{"formula": "Ca3Sb on amorphous ZrO2", "xc": "r2SCAN", "remark": "a learned potential made the glass", "work function of the metal surface exposed by separating the interface [eV]": 2.968}